DFT results

Mo5Cu [C2/m] by DFT-r2SCAN → density of states within about 0.2 eV of the Fermi level 0.694 states/eV per atom
W4SeTe7 [P3m1] by rSCAN → mean electron effective mass 0.48 m_e
SrEuPd2As2 [Imm2] by DFT-HSE06 → density of states within about 0.4 eV of the Fermi level 0.574 states/eV per atom, spin polarisation near the Fermi level 32.76 %, largest spin moment on one atom 6.852 μB
La2RhPt3Sn4 [P-4m2] by BEEF-vdW (remark: doubtful: it includes the strain energy of another functional's geometry) → formation energy -0.81 eV/atom
TiSnPtSe6 [R3] by DFT (LDA) (remark: doubtful: it includes the strain energy of another functional's geometry) → formation energy -0.55 eV/atom
Fe3Co4Ni5 [Pmm2], under biaxial strain of +1% in the (001) plane by DFT-PBEsol → net magnetic moment 1.44 μB/atom
Ir2Ni4Ga2C [P4/mmm] by MACE-MPA-0 (machine-learned potential) → shear modulus (Hill average) 64.73 GPa, Young's modulus (Hill average) 174.5 GPa, elastic constant C11 298.6 GPa, elastic constant C12 122.9 GPa, elastic constant C13 159.2 GPa, elastic constant C33 241.6 GPa
GaAl2Se3 [C2/m] by HSE06+D3 → density 3.907 g/cm³, mean distance to the nearest neighbour 2.435 Å, lattice constant a 17.14 Å, lattice constant b 3.744 Å, lattice constant c 9.946 Å, β of the conventional cell 106.1 °
In8As7Sb [P-4m2] by SevenNet-0 (machine-learned potential) → shear modulus (Hill average) 14.79 GPa, Young's modulus (Hill average) 39.48 GPa, elastic constant C11 60.80 GPa, elastic constant C12 27.44 GPa, elastic constant C13 31.23 GPa, elastic constant C33 56.01 GPa
SrMoS4 [I41/amd], +4.5% biaxial strain in the (001) plane by vdW-DF-cx → calculated band gap 1.18 eV
Cu5AgP [P4/mmm] by DFT (LDA) → volume 12.5 Å³/atom
OI2 [I41/amd], at 0.5 GPa by HSE06+D3(BJ) → calculated band gap 0.00 eV
RbPaF6 [Cmme], at a pressure of 7.5 GPa by DFT-r2SCAN (remark: doubtful) → mean electron effective mass 6.06 m_e
Ru3AgCu2 [P3m1] by DFT-r2SCAN → volume 13.7 Å³/atom
MoPt2S4Te2 [C2/m] by DFT-r2SCAN → formation energy -0.36 eV/atom
dihafnium nitride (Hf2N) [I41/amd] by LDA (VWN) → density of states within about 0.2 eV of the Fermi level 0.422 states/eV per atom
Ir2Co8Ni [C2/m] by DFT-r2SCAN → density 11.93 g/cm³, mean distance to the nearest neighbour 2.459 Å, lattice constant a 12.77 Å, lattice constant b 3.640 Å, lattice constant c 5.730 Å, β of the conventional cell 107.0 °
SnPb3O6 [R3] by DFT (LDA) → hole mass (harmonic mean over directions) 1.150 m_e
RbAuTeSe2 [C2/c] by PET-OMat-S+D3(BJ) (machine-learned potential) → bulk modulus 22 GPa
HAlS2 [Pmn21] by G0W0+BSE → median energy of the optical transitions 7.449 eV
Rh4Ni [R-3m] by DFT-PBEsol → transverse speed of sound in a polycrystal 3.600 km/s, elastic Debye temperature 507.0 K
MnNi3Se2S2 [Cmm2] by DFT-r2SCAN → density of states within about 0.2 eV of the Fermi level 0.520 states/eV per atom
PdCrSe4 [P2/m], spins ferromagnetic by DFT (LDA) → net magnetic moment 0.41 μB/atom
HgCdSSe [Cm] by Stillinger-Weber (force field) (remark: without LO-TO splitting) → highest zone-center phonon frequency 357 cm-1
Mg2CdSn3O6 [Cm], under +4.5% shear between [100] and [010] by MGGAC → calculated band gap 2.31 eV
La3RuSn [Pm-3m] by DFT-r2SCAN → volume 32.1 Å³/atom
Ge2Si [I4/mmm], MoSi2-type starting geometry by r2SCAN-L → density of states within about 0.2 eV of the Fermi level 0.453 states/eV per atom, mean Fermi velocity 9.995 10⁵ m/s, energy relative to the I4/mmm structure 46.77 meV/atom
Co2PtPd [Pmmm] by WC → net magnetic moment 1.10 μB/atom
TiVGe [I4/mmm], under +4.5% shear between [100] and [001] by DFT-PBEsol → density of states within about 0.2 eV of the Fermi level 0.588 states/eV per atom, energy relative to the unstrained cell 7.748 meV/atom, shear stress 3.742 GPa
sulfur (S) [P3221], +4.5% (11-20) biaxial strain, out-of-plane dimension fixed by TASK → hole mass (harmonic mean over directions) 1.483 m_e
Mg3HfTi2Ag6 [Cmmm], uniaxial [100] strain of +2%, laterally clamped by DFT-HSE06 → density of states within about 0.4 eV of the Fermi level 0.439 states/eV per atom, spin polarisation near the Fermi level 8.47 %, largest spin moment on one atom 1.215 μB
BiAlO3 [R-3c] by DFT-HSE06 → calculated smallest direct gap 3.725 eV